Computed values

the reaction CH2C(CH)N* → CH2CN* + CH* on Al/Cu-terminated η2-CuAl(001) (axes b < c < a) was studied in harmonic transition-state theory on optB88-vdW//rev-vdW-DF2 (remark: the same calculation in rev-vdW-DF2 missed its lab check on barriers; the surface itself rearranges), where its log10 of the rate constant of the forward reaction in s⁻¹ at 200 °C equals -0.6, its log10 of the rate constant of the forward reaction in s⁻¹ at 300 °C equals 1.9 and its log10 of the rate constant of the forward reaction in s⁻¹ at 400 °C equals 3.7.
Within HSE06 on r2SCAN geometries, a metal with a share of the trapped electrons at an O vacancy (charge 0) in amorphous oxide with a metal composition of In:Ga:Zn = 3:1:1 (remark: such values missed their lab check, which had only other elements; a learned potential made the glass; some sites may ionize in a larger cell; some sites aren't minima in HSE06; some sites include a lasting rearrangement of the glass) is found to have a mean absolute nuclear quadrupole coupling constant C_Q of indium-115 across the 8 sites with 5 bonded oxygen neighbours of 163 MHz.
Within LAK with a full core hole on r2SCAN geometries, an O atom (neighbours Ga at 1.81 Å (which has 4 O), In at 2.11 Å (6 O), In at 2.15 Å (5 O)) in amorphous oxide with a metal composition of In:Ga:Zn = 2:3:1 (sample 8, generated by quenching, no defect introduced, smeared by 1 eV, energy axis anchored to the peak position measured for ZnO) (remark: such values missed their lab check; a learned potential made the glass) is found to have a rising-edge energy at 0.25 Mb in the O K-edge absorption spectrum of 532.13 eV, an O K-edge XAS centroid (528–548 eV) of 538.25 eV, a position of the 1st of 3 absorption peaks at the O K edge of 533.7 eV, an E_peak (O K-edge XAS, 2nd of 3 peaks) of 538.3 eV and a photon energy at the 3rd of 3 O K-edge absorption maxima of 545.3 eV.
Within HSE06-D3(BJ)//r2SCAN+rVV10, the reaction O-H* + O-Pd(hfac)* → (O)2Pd* + Hhfac (later ligand exchange; following O-H* + Pd(hfac)2 → O-Pd(hfac)* + Hhfac; the grafted Pd is bonded to one O and one OH of the surface) on amorphous SiO2 with 4.1 OH per nm² (1.45 nm² cell) (remark: r2SCAN+rVV10 missed its lab check on barriers; may be largely strain; one patch of a glass that a learned potential made; the path ends above the lowest product, and the step's own rise may be far lower) is found to have an overall barrier height including desorption, max(Ej − Ei) over all states i and later states j of 3.34 eV.
Within DFT-r2SCAN, an undercoordinated C atom substituting for Si in the topmost layer and bonded only to three C near the boundary between SiO2 and the polar faces of 4H-SiC (model 4) (0.9 Å into the 4H-SiC from interface 1, the Si face, (0001), of 4H-SiC against SiO2, total charge 0, reaction: C-Cl + H2O → C-OH + HCl) (remark: one path at one site in one model; an end point may not be fully relaxed; not checked against measurements) is found to have a reverse activation energy of 2.09 eV.
A Zn atom (bonded to 4 O at 1.88 to 2.08 Å) in amorphous oxide with a metal composition of In:Ga:Zn = 5:1:6 (non-defective cell, melt-quench realization 5) was studied in LAK on r2SCAN geometries (remark: such values missed their lab check; a learned potential made the glass), where its C_Q(⁶⁷Zn) equals -21.8 MHz.
A Fe-for-Co substitution in cubic CoSi2 in Fm-3m, cubic (chemical potentials bounded by the elemental phases or spontaneous vacancy formation, competing compounds not considered) was studied in DFT-r2SCAN (remark: not checked against measurements), where its solution energy of Fe under Co-rich conditions, relative to bulk Fe equals 1.04 eV and its solution energy of Fe under Si-rich conditions, relative to bulk Fe equals -0.19 eV.
Within ωB97M-V/C-PCM//B3LYP-D4, the oxidation of the Si–Ge bond in the SiGe cluster model SiH2(GeH3)-GeH3 by H2O2 in aqueous solution (1 M etchant plus 6 more explicit water molecules, one-step oxidation channel, not the lowest channel identified) (remark: this method missed its lab check; a structure keeps a stray imaginary mode; ωB97M-V's barriers for Ge and SiGe are far above those from measured etch rates) is found to have an activation free energy at 25 °C (largest rise from the reactants or any earlier minimum) of 137.5 kJ mol⁻¹.
A B–Li defect pair (B_Mg–Li_Mg) in cubic MgO in Fm-3m, cubic (charge -1, spin 1/2, about Cs symmetry, nucleus: O with 1 B at 1.51 Å, 4 Mg at 2.07 to 2.33 Å and 1 Li at 2.13 Å, 1.51 Å from the atom with the most spin, mean of 2 alike) was studied in r2SCAN on HSE06 geometries (remark: in a test radical the isotropic part was over 25% off the all-electron value), where its ¹⁷O Fermi contact term equals -68.0 MHz and its anisotropic part b of the ¹⁷O hyperfine interaction (A∥ = a_iso + 2b) equals -7.02 MHz.
Within DFT-r2SCAN, Co diffusion along the (21-31) twin boundary in hcp Ru (remark: this method missed its lab check) is found to have a Q = E_f + Em along [-12-1-3] (E_f = 0 if no defect must form) of 2.28 eV, an activation energy including any defect formation (in the plane, perpendicular to [-12-1-3]) of 2.87 eV, a change in diffusion activation energy from bulk to boundary (direction of lowest activation energy) of -2.52 eV and an activation energy of the triple product sδD_gb minus that of bulk diffusion (easiest direction) of -3.02 eV.
V on Ni's site in amorphous Ni50Zr50 (mean over sites) was studied in DFT-r2SCAN (remark: not checked against measurements; a learned potential made the glass; only 2 sites gave a value), where its substitution energy relative to bulk V and bulk Ni equals 1.50 eV.
A Pt–F defect pair (Pt_Si–F_i) in Si-I (total magnetic moment 1 μB for q = 0 and 0 μB for q = -1, metastable configuration at q = 0) was studied in HISS (remark: such values missed their lab check), where its Eem^vert (e⁻ capture, initial q = 0) equals 0.60 eV, its E_opt (vertical), electron photoionization to the conduction band from charge -1 equals 0.91 eV, its vertical luminescence energy for valence-band hole capture, initial defect charge -1 equals 0.51 eV and its Franck-Condon photoionization energy for hole release from charge 0 equals 0.82 eV.
Within r2SCAN ΔSCF on r2SCAN+rVV10 geometries, a C atom (bonded to O and Co, and to O of the surface) of intact adsorbed dicobalt hexacarbonyl tert-butylacetylene on bare monoclinic HfO2(-111) (coverage 0.76 per nm²) (remark: not checked against measurements; at best metastable, as a reacted form is lower; less sure, as electrons probably drifted into a level that the hole pulls down) is found to have a core-level C 1s binding-energy shift (relative to C bonded to O and Co in gaseous CCTBA, a mean over 6 such atoms) of -0.95 eV and a final-state (screening) part of the C 1s shift (relative to C bonded to O and Co in gaseous CCTBA, a mean over 6 such atoms) of -1.30 eV.
Within CCSD(T)//ωB97X-D3(BJ), the gas-phase oxidative addition of H2S to PtCl2(CO) to form PtH(SH)Cl2(CO) (remark: the same calculation in ωB97M-V missed its lab check on transition metals' reaction enthalpies; a species has a lower, rearranged form) is found to have an enthalpy of reaction at 298 K of -29.7 kJ mol⁻¹.
An ordered monolayer of the phosphonic acid C18H39O3P (R-PO(OH)2 → RPO3* + H2, R = octadecyl) on bare Ni(111) (4.81 molecules per nm², 1 per cell) was studied in r2SCAN+rVV10 on rev-vdW-DF2 geometries (remark: this kind of calculation missed its lab check; such changes were mostly too negative), where its work function change upon coating equals -0.98 eV.
The recoil ejection of AlF(OH) from the surface of a-Al2O3 with OH (reconstructed) + 0.9 HF nm⁻² (AlF(OH) with 2 Al-O bonds to the surface given 16.22 eV of translational energy straight out along the normal, its Al starting 2.05 Å under the highest atom, single run in a 1.11 nm² cell at 0 K) was studied in r2SCAN molecular dynamics (remark: a learned potential made the glass), where its Δz(AlF(OH), t = 68.78 fs) equals 3.51 angstrom, its Δz(AlF(OH), t = 85.72 fs) equals 4.03 angstrom and its Δz(AlF(OH), t = 103.72 fs) equals 4.51 angstrom.
the cleavage of the B–O bond in the borosilicate glass model cluster B(OH)2-OSi(OH)3 by aqueous HF (1 extra explicit H2O, 1 M etchant, associative mechanism) was studied in PBE0-D3(BJ)/SMD//B3LYP-D4 (remark: this method missed its lab check), where its ΔG(separated reactants → reactant complex) at 25 °C equals 13.7 kJ mol⁻¹, its Gibbs free energy of the first transition state (B-F bond formation and H transfer) relative to the separated reactants at 25 °C equals 54.6 kJ mol⁻¹, its ΔG of the first intermediate (adduct) vs. separated reactants at 25 °C equals 54.1 kJ mol⁻¹, its relative Gibbs energy of TS2 (hydrogen transfer, 25 °C, separated reactants as zero) equals 68.9 kJ mol⁻¹, its Gibbs energy ΔG of the 2nd intermediate (addition complex) relative to the infinitely separated reactants at 25 °C equals 16.5 kJ mol⁻¹ and its TS3 Gibbs energy vs. free reactants (2 H transfers, 25 °C) equals 51.6 kJ mol⁻¹.
Within DFT-r2SCAN, an As-for-Zn substitution in zinc-blende ZnSe in F-43m, cubic (defect charge of +1) is found to have an off-center displacement of As of 0.00 angstrom.
The Al_Si–N_Ni pair with N off-center in orthorhombic NiSi in Pnma, orthorhombic (MnP structure, supercell of 96 lattice sites, interatomic distance 4.05 Å, site-to-site distance 3.48 Å, 1 shared host neighbour(s), N bonded to 3 Si and 1 Ni) was studied in DFT-r2SCAN (remark: not checked against measurements; may include binding to the vacancy beside N; the interaction reaches far, so further shells and periodic images may matter), where its binding energy Eb (positive values indicate an attractive interaction) equals 0.100 eV.
A Rh-for-N substitution in orthorhombic MoN in Pnma, orthorhombic was studied in optB86b-vdW on r2SCAN geometries (remark: not checked against measurements; the perfect host can distort, which makes this less sure), where its E_sol(Rh) vs. bulk Rh and N2 equals 5.85 eV.
the product complex of the gas-phase ligand exchange Ta(CH3O)5 + Zn(C2H5)2 → Ta(C2H5)(CH3O)4 + Zn(C2H5)(CH3O) (singlet) was studied in ωB97X-D3(BJ), where its r_Ta–O (bond cleaved in the reaction) equals 2.12 angstrom, its Mayer bond order of the Ta–O bond broken in the reaction equals 0.61, its r_Zn–C (bond cleaved in the reaction) equals 4.34 angstrom, its Mayer bond order of the Zn–C bond broken in the reaction equals 0.00, its Ta–C distance (bond formed in the reaction) equals 2.20 angstrom and its Ta–C Mayer BO (bond made in the reaction) equals 1.01.
Within rev-vdW-DF2, the reaction Ni(EtCp)2* → Ni(cyclo[C(CHCH3)CHCHCHCH])(EtCp)* + H* on Al/Ni-terminated NiAl(110) precovered with 11.0 H per nm² (periodic surface cell of 1.64 square nanometres) (remark: this method missed its lab check on clean surfaces' barriers) is found to have an activation energy (Ea) relative to the adsorbed reactant state of 1.16 eV, an ETS relative to the gas-phase reactant of 0.25 eV and a ΔETS relative to the clean surface (gas-phase reference for both) of 0.42 eV.
The recoil ejection of H from the surface of molybdenum (110) (clean starting surface, added hydrogen coverage 21.5 nm⁻²) (outward normal impulse on an outermost hydrogen atom bound to the surface via 2 molybdenum neighbors, 0.84 nm² simulation cell at 0 K) was studied in r2SCAN molecular dynamics (remark: not checked against measurements), where its estimated outward kinetic energy of the ejected H atom after a recoil of 2.728 eV equals 0.09 eV and its estimated outward kinetic energy of the ejected H atom after a recoil of 3.986 eV equals 1.34 eV.
atomic Ta adsorbed on Al-terminated Al3Ta(110) precovered with 6.5 Al per nm² (1.4 nm² cell) was studied in RPBE//rev-vdW-DF2 (remark: the same calculation in rev-vdW-DF2 missed its lab check on clean surfaces; an adsorbed state may be short-lived), where its formation energy referenced to solid Ta equals 1.50 eV and its change in E_ads with respect to the pristine surface (positive = less strongly bound) equals -0.53 eV.